crystal & space group & method & result & experiment \\
\hline
Ba$_3$Ti$_2$O$_6$Br & P4/nmm & r2SCAN+rVV10 & D$_{calc}$ 5.83 g/cc; energy above the lowest-energy combination of other phases 28 meV per atom; E$_{coh}$ 6.15 eV per atom; density of states at the Fermi level 0.19 per eV per atom & - \\
LiCaCd(BF$_4$)F$_4$ & I-4m2 & DFT-r2SCAN & D$_{calc}$ 3.42 g/cc; energy above the lowest-energy combination of other phases 70 meV per atom; E$_{coh}$ 4.67 eV per atom & - \\
intermetallic V$_6$Cu$_7$Al & C2/m & DFT-r2SCAN & D$_{calc}$ 7.25 g/cc; energy above the lowest-energy combination of other phases 63 meV per atom; E$_{coh}$ 4.22 eV per atom; density of states at the Fermi level 0.64 per eV per atom & - \\
delta-LiAlO$_2$ & - & DFT-r2SCAN & D$_{calc}$ 3.53 g/cc; energy above the lowest-energy combination of other phases 35 meV per atom; E$_{coh}$ 5.65 eV per atom & density = 3.51 g/cm³ (δ) \\
lead oxide Pb$_3$O$_5$ & Cmce & DFT-r2SCAN & D$_{calc}$ 9.55 g/cc; energy above the lowest-energy combination of other phases 53 meV per atom; E$_{coh}$ 3.83 eV per atom & - \\
GdBe2Ge2 & I4/mmm & DFT-r2SCAN & D$_{calc}$ 6.70 g/cc; energy above the lowest-energy combination of other phases 89 meV per atom; E$_{coh}$ 4.22 eV per atom; density of states at the Fermi level 0.29 per eV per atom & - \\
NbO(AsO$_4$) & Cc & DFT-r2SCAN & D$_{calc}$ 4.28 g/cc; energy above the lowest-energy combination of other phases -45 meV per atom; E$_{coh}$ 5.47 eV per atom & - \\
hafnium telluride Hf$_4$Te$_5$ & P6$_3$/mmc & r2SCAN+D3 & D$_{calc}$ 9.88 g/cc; energy above the lowest-energy combination of other phases 63 meV per atom; density of states at the Fermi level 0.35 per eV per atom & - \\
barium palladium silicide BaPd$_2$Si$_2$ & P4/nmm & DFT-r2SCAN & D$_{calc}$ 6.43 g/cc; E$_{coh}$ 4.57 eV per atom; density of states at the Fermi level 0.455 per eV per atom & - \\
In$_7$HfGe$_7$BO$_{28}$ & P1 & DFT-r2SCAN & D$_{calc}$ 5.86 g/cc; energy above the lowest-energy combination of other phases 51 meV per atom; E$_{coh}$ 5.04 eV per atom & - \\
scandium gallium oxide Sc$_3$GaO$_6$ & R-3 & DFT-r2SCAN & D$_{calc}$ 4.39 g/cc; energy above the lowest-energy combination of other phases 11 meV per atom; E$_{coh}$ 6.60 eV per atom & - \\
hafnium germanide Hf$_{17}$Ge$_{18}$ & P2$_1$ & DFT-r2SCAN & D$_{calc}$ 11.09 g/cc; energy above the lowest-energy combination of other phases 37 meV per atom; E$_{coh}$ 5.72 eV per atom; density of states at the Fermi level 0.32 per eV per atom & - \\